DFT-r2SCAN run on NaBa2Cu3O6 [Fmmm] finished: elastic modulus c11 = 128 GPa, elastic modulus c12 = 45.0 GPa, elastic modulus c13 = 71.0 GPa, elastic modulus c22 = 167 GPa, elastic modulus c23 = 41.1 GPa, elastic modulus c33 = 122 GPa
r2SCAN+rVV10 run on C5H12CdCl3N [Cc] finished: elastic modulus c11 = 32.9 GPa, elastic modulus c12 = 13.4 GPa, elastic modulus c13 = 10.5 GPa, elastic modulus c22 = 25.9 GPa, elastic modulus c23 = 10.3 GPa, elastic modulus c33 = 33.6 GPa
DFT-r2SCAN run on Pb3O4 (red lead) [P42/mbc] finished: elastic modulus c11 = 49.2 GPa, elastic modulus c12 = 48.4 GPa, elastic modulus c13 = 30.7 GPa, elastic modulus c33 = 115 GPa, elastic modulus c44 = 16.1 GPa, elastic modulus c66 = 28.7 GPa
r2SCAN+U run on CaMg4V3O12 [Cc] finished: elastic modulus c46 = -1.8 GPa
DFT-r2SCAN run on Cr2Ir3B5 [Imm2] finished: elastic modulus c44 = 211 GPa, elastic modulus c55 = 117 GPa, elastic modulus c66 = 146 GPa
DFT-r2SCAN run on Cu4InSb [F-43m] finished: elastic modulus c11 = 124 GPa, elastic modulus c12 = 101 GPa, elastic modulus c44 = 42.5 GPa
DFT-r2SCAN run on TiCrMn [Imma] finished: elastic modulus c11 = 263 GPa, elastic modulus c12 = 65.9 GPa, elastic modulus c13 = 120 GPa, elastic modulus c22 = 280 GPa, elastic modulus c23 = 59.3 GPa, elastic modulus c33 = 234 GPa
DFT-r2SCAN run on Ti2CrPt9 [P4/mmm] finished: elastic modulus c11 = 357 GPa, elastic modulus c12 = 195 GPa, elastic modulus c13 = 192 GPa, elastic modulus c33 = 356 GPa, elastic modulus c44 = 128 GPa, elastic modulus c66 = 137 GPa